Simulation summary

InGaAlP3 [Cc], (010) surface, 17.8 Å film / hybrid DFT (HSE06) / E_surf: 0.87 J m⁻²
Au13Cu3 [Amm2, orthorhombic], neutral vacancy on the Au sublattice (site 2 of 7), 32-atom cell, Au-rich / DFT (r2SCAN) / formation enthalpy: 0.45 eV